Simulation summary

At the GGA-PBE level, Ruddlesden-Popper TiSr<sub>2</sub>O<sub>4</sub> shows a lowest optical phonon frequency at Γ (imaginary shown as negative) of 86.24 cm⁻¹. According to MACE-MPA-0 (machine-learned potential), Ni<sub>2</sub>PtFe (Pmmm, no. 47) (+1.6% biaxial strain in (001), no Poisson relaxation) has an energy difference ΔE with respect to the unstrained lattice of 8.946 meV atom⁻¹ and an average in-plane normal stress (+ tensile, − compressive) of 6.910 GPa. At the PET-OMat-S (machine-learned potential) level, NiFe<sub>4</sub> (Fmmm, no. 69) (+2% biaxial strain in (001), no Poisson relaxation) shows an energy difference ΔE with respect to the unstrained lattice of 9.852 meV atom⁻¹ and an average in-plane normal stress (+ tensile, − compressive) of 6.754 GPa. At the LAK level, MgBaTe<sub>2</sub>O<sub>7</sub> (Ama2, no. 40) (+1.5% strain applied along the [100] axis) shows an average electron effective mass of 1.00 m_0.